Computed values

thermally driven ALD of CoSi by successive exposure of the mixed cobalt/silicon-terminated CoSi(100) surface to Co(tmeda)Cl2, Si2Cl6 and H2, doses: 10 Pa for 2 s then 100 Pa for 10 s then 100 Pa for 10 s, with 5 s purges, tmeda: tetramethylethylenediamine by a mean-field microkinetic model on RPBE//rev-vdW-DF2 (worse than guessing on published processes) (remark: this model missed its lab check; growth from the precursor alone may be false; the precursor already loosens a ligand as it lands; the model has no sink for the precursor's carbon, so any that stays limits growth; some by-products' volatility is assumed; self-limited growth, off the film's composition) -> net areal density of Co atoms added per cycle at 200 °C 3.6 atoms/nm², net areal density of Si atoms added per cycle at 200 °C 0.0056 atoms/nm², net areal density of Co atoms added per cycle at 300 °C 3.1 atoms/nm², net areal density of Si atoms added per cycle at 300 °C 0.076 atoms/nm², net areal density of Co atoms added per cycle at 400 °C 0.43 atoms/nm², net areal density of Si atoms added per cycle at 400 °C 0.089 atoms/nm²
thermal ALD of CoSi2 on Si-terminated CoSi2(111) from Co(EtCp)2, then SiCl4, then H2, doses: 10 Pa for 2 s then 100 Pa for 10 s then 100 Pa for 10 s, with 5 s purges by a mean-field microkinetic model on rev-vdW-DF2 (worse than guessing on published processes) (remark: this model missed its lab check; growth from the precursor alone may be false; the model has no sink for the precursor's carbon, so any that stays limits growth; no growth of CoSi2; that may be false, as this functional puts deposition too far uphill) -> net areal density of Co atoms added per cycle at 100 °C 0.00 atoms/nm², net areal density of Si atoms added per cycle at 100 °C 0.00 atoms/nm²